Simulation summary

| Formula | Space group | Method | net magnetization [Bohr magnetons per atom] |
|---|---|---|---|
| Au1 Ni4 | C2/m, No. 12 | BLYP | 0.4 |